{"formula": "gaseous V(NtBu)H3", "case": "name: (tert-butylimido)trihydridovanadium", "xc": "binary-encounter-Bethe (BEB) theory on G0W0 levels//ωB97X-D3(BJ)", "remark": "not checked against measurements", "peak total electron-impact ionisation cross-section [Å²]": 18.8, "position of the maximum in the electron ionisation cross-section [eV]": 75}
{"formula": "gaseous IrO2Br2", "case": "name: dibromodioxoiridium", "xc": "binary-encounter-Bethe (BEB) theory on G0W0 levels//ωB97X-D3(BJ)", "remark": "not checked against measurements", "peak total electron-impact ionisation cross-section [Å²]": 16.0, "position of the maximum in the electron ionisation cross-section [eV]": 76}
{"formula": "gaseous Co(vtms)(CO)2(NO)", "case": "name: dicarbonyl(nitrosyl)(vinyltrimethylsilane)cobalt", "xc": "binary-encounter-Bethe (BEB) theory on Hartree-Fock orbitals with an ωB97M-V threshold", "remark": "not checked against measurements; its ionization threshold is unsure; spin-contaminated", "peak total electron-impact ionisation cross-section [Å²]": 25.4, "position of the maximum in the electron ionisation cross-section [eV]": 87}
{"formula": "gaseous Ge(OMe)", "case": "name: methoxogermanium", "xc": "binary-encounter-Bethe (BEB) theory on Hartree-Fock orbitals with an ωB97M-V threshold", "remark": "this method missed its lab check", "peak total electron-impact ionisation cross-section [Å²]": 8.08}
{"formula": "gaseous Zn(dmae)2", "case": "name: bis(2-dimethylaminoethoxo)zinc", "xc": "binary-encounter-Bethe (BEB) theory on G0W0 levels//ωB97X-D3(BJ)", "remark": "this method missed its lab check", "peak total electron-impact ionisation cross-section [Å²]": 33.4}
{"formula": "gaseous Sb(SiH3)", "case": "name: (silyl)antimony", "xc": "binary-encounter-Bethe (BEB) theory on Hartree-Fock orbitals with an ωB97M-V threshold", "remark": "this method missed its lab check", "peak total electron-impact ionisation cross-section [Å²]": 10.0}
{"formula": "gaseous SiFCl2Br", "case": "name: bromodichlorofluorosilane", "xc": "binary-encounter-Bethe (BEB) theory on G0W0 levels//ωB97X-D3(BJ)", "remark": "this method missed its lab check", "peak total electron-impact ionisation cross-section [Å²]": 13.6}
{"formula": "gaseous PH2(OEt)", "case": "name: ethoxyphosphine", "xc": "binary-encounter-Bethe (BEB) theory on Hartree-Fock orbitals with an ωB97M-V threshold", "remark": "this method missed its lab check", "peak total electron-impact ionisation cross-section [Å²]": 10.6}